Computed values

1. bare Cu(111) versus amorphous SiO2 with 4.1 OH per nm², initial uptake of (cyclopentadienyl)tris(dimethylamido)hafnium after the inhibitor trimethoxy(phenyl)silane (100 Pa; a layer with a one-molecule gap in each cell wherever it stays), precursor at 10 Pa: transition-state theory on r2SCAN+rVV10 (no better than guessing on published processes) (remark: this method missed its lab check on sticking probabilities; first steps on ideal surfaces, not a film's selectivity; one patch of a glass that a learned potential made; the slab has a lower form; this approach missed its lab check on selectivity; uptake on Cu(111) may be too high) log10 of the relative uptake rate on Cu(111) versus SiO₂ at 150 °C 0.0, log10 of the relative uptake rate on Cu(111) versus SiO₂ at 250 °C -0.1, log10 of the relative uptake rate on Cu(111) versus SiO₂ at 350 °C -0.8